First-principles data

Within TM, zirconium scandium antimonide (ZrScSb) [P4/nmm, no. 129] (remark: doubtful: it includes the strain energy of another functional's geometry) is found to have an energy of mixing from Sc2Sb and Zr2Sb in the P4/nmm structure of 50.99 meV/atom.